Computed values

With r2SCAN shifted to the HSE06 gap, we obtain for brown phase BaNd₂CuO₅ a refractive index at 589 nm (across c) of 2.13 and a refractive index at 589 nm (along c) of 2.16.
With r2SCAN+rVV10 shifted to the HSE06 gap, we obtain for orthorhombic K₂SnBr₄ [P2₁2₁2] a refractive index at 589 nm (along a) of 1.98, a refractive index at 589 nm (along b) of 2.01 and a refractive index at 589 nm (along c) of 2.02.
Calculations on trigonal IrSe₂F [P3m1] with r2SCAN shifted to the HSE06 gap with spin–orbit coupling yield a refractive index at 589 nm (across c) of 4.00 and a refractive index at 589 nm (along c) of 2.90.
Calculations on Cu2NiF9 [C2] with r2SCAN+U shifted to the HSE06 gap yield a refractive index at 589 nm (at 33° from c) of 2.08, a refractive index at 589 nm (along b) of 2.09 and a refractive index at 589 nm (at 33° from a) of 2.13.
With r2SCAN+rVV10 shifted to the HSE06 gap, we obtain for Rb2Pr2PaSe6 [C2/m] a refractive index at 589 nm (perpendicular to the ab plane) of 2.14, a refractive index at 589 nm (along b) of 2.55 and a refractive index at 589 nm (along a) of 2.56.
With r2SCAN shifted to the HSE06 gap with spin–orbit coupling, we obtain for rhombohedral ordered RbI₀.₅Br₀.₃₇₅Cl₀.₁₂₅ [R-3m] a refractive index at 589 nm (across c) of 1.68 and a refractive index at 589 nm (along c) of 1.69.
Calculations on monoclinic Na₂Fe(SO₄)F₃ [P2₁/m] with r2SCAN+U shifted to the HSE06 gap yield a refractive index at 589 nm (at 34° from a) of 1.57, a refractive index at 589 nm (along b) of 1.58 and a refractive index at 589 nm (at 14° from c) of 1.65.
With r2SCAN+U shifted to the HSE06 gap, we obtain for trigonal Co₄Nb₂O₉ [P-3c1] a refractive index at 589 nm (across c) of 2.33 and a refractive index at 589 nm (along c) of 2.22.
Calculations on monoclinic BaZrSiO₅ [C2/c] with r2SCAN shifted to the HSE06 gap yield a refractive index at 589 nm (nearly perpendicular to the bc plane) of 1.81, a refractive index at 589 nm (along b) of 1.86 and a refractive index at 589 nm (at 7° from c) of 1.90.
With r2SCAN+rVV10 shifted to the HSE06 gap, we obtain for C22H13IO2 [P-1] a refractive index at 589 nm (at 14° from b) of 1.81, a refractive index at 589 nm (at 16° from a) of 1.91 and a refractive index at 589 nm (at 7° from c) of 2.07.
Calculations on trigonal La₃CuCo₂O₉ [P-3c1] with r2SCAN+U shifted to the HSE06 gap yield a refractive index at 589 nm (across c) of 2.28 and a refractive index at 589 nm (along c) of 3.50.
Calculations on monoclinic C₂₀H₁₂Ag₂O₄ [C2/c] with r2SCAN+rVV10 shifted to the HSE06 gap yield a refractive index at 589 nm (at 21° from a) of 1.70, a refractive index at 589 nm (along b) of 2.02 and a refractive index at 589 nm (at 45° from c) of 2.10.
Calculations on alpha-selenium monobromide with r2SCAN+rVV10 shifted to the HSE06 gap yield a refractive index at 589 nm (along a) of 3.12, a refractive index at 589 nm (along b) of 2.61 and a refractive index at 589 nm (along c) of 2.79.
With r2SCAN+rVV10 shifted to the HSE06 gap, we obtain for triclinic Sr₂Sn(Se₄)(OH)₆·6H₂O [P-1] a refractive index at 589 nm (perpendicular to the ab plane) of 1.77, a refractive index at 589 nm (at 30° from a) of 1.93 and a refractive index at 589 nm (at 50° from b) of 2.33.
Calculations on triclinic Mn₄(P₄O₁₃)(PO₄)(P₂O₇) [P-1] with r2SCAN+U shifted to the HSE06 gap yield a refractive index at 589 nm (at 11° from b) of 1.87, a refractive index at 589 nm (at 28° from c) of 1.98 and a refractive index at 589 nm (at 19° from a) of 2.06.
Calculations on tetragonal Cs₂GeI₂Cl₄ [I4/mmm] with r2SCAN+rVV10 shifted to the HSE06 gap yield a refractive index at 589 nm (across c) of 2.15 and a refractive index at 589 nm (along c) of 2.44.
With r2SCAN+rVV10 shifted to the HSE06 gap, we obtain for monoclinic C₇H₇ClCuNO₂ [P2₁/c] a refractive index at 589 nm (at 23° from a) of 1.67, a refractive index at 589 nm (at 16° from c) of 1.94 and a refractive index at 589 nm (along b) of 2.10.
Calculations on hexagonal aluminum monosulfide [P6₃/mmc] with r2SCAN+rVV10 shifted to the HSE06 gap yield a refractive index at 589 nm (across c) of 2.57 and a refractive index at 589 nm (along c) of 2.37.
Calculations on orthorhombic NaV₂O₄ [Pmc2₁] with r2SCAN+U shifted to the HSE06 gap yield a refractive index at 589 nm (along a) of 2.88, a refractive index at 589 nm (along b) of 2.22 and a refractive index at 589 nm (along c) of 2.60.
With r2SCAN shifted to the HSE06 gap, we obtain for monoclinic Eu₃Gd(PO₄)₄ [Cm] a refractive index at 589 nm (along b) of 1.79, a refractive index at 589 nm (at 41° from c) of 1.80 and a refractive index at 589 nm (at 49° from a) of 1.91.
With r2SCAN shifted to the HSE06 gap, we obtain for tetragonal Ba₅Er₈Zn₄O₂₁ [I4/m] a refractive index at 589 nm (across c) of 2.01 and a refractive index at 589 nm (along c) of 2.00.
With r2SCAN+rVV10 shifted to the HSE06 gap, we obtain for triclinic C₄N₅S₃ [P-1] a refractive index at 589 nm (at 35° from a) of 1.55, a refractive index at 589 nm (at 52° from b) of 2.28 and a refractive index at 589 nm (at 43° from b) of 5.07.
Calculations on HgThCl6 [R-3] with r2SCAN+rVV10 shifted to the HSE06 gap yield a refractive index at 589 nm (across c) of 1.97 and a refractive index at 589 nm (along c) of 1.98.
Calculations on trigonal ordered CsCeTe₀.₅S₁.₅ [P3m1] with r2SCAN+rVV10 shifted to the HSE06 gap yield a refractive index at 589 nm (across c) of 2.22 and a refractive index at 589 nm (along c) of 2.13.